hexagonal Zn2Ga2O5(11-20) in P6_3/mmc by r2SCAN -> surface energy γ 1.1 J/m2
orthorhombic CsLaTa2O7 in Pmc2_1 by HSE06 -> mean atomic volume 16 A^3/atom
Ca3Sn2Se5 in I4/mmm by HSE06 -> calculated Eg^dir 0.41 eV, calculated Eg^SOC 0.35 eV
tetragonal NaLiCaZrF8 in I-4 by HSE06 -> total magnetic moment per atom 0.0 μ_B/atom
triclinic SbAs2I9 in P1, Ge on the As site by the study of a defect (r²SCAN+rVV10, along one configuration coordinate) -> acceptor emission bandwidth at RT 0.33 eV, defect electron-phonon coupling strength (Huang-Rhys S) 24.2
ZnBeSe2 in Pm by r2SCAN -> modulus of rigidity 39 GPa, Young's modulus 99 GPa
Cd2Al4S7 in Cmm2, neutral Cd vacancy, Cd-rich by r²SCAN+rVV10 -> formation energy 0.9 eV
monoclinic La2Pt6Ga in C2/m by r2SCAN -> mean atomic volume 19 A^3/atom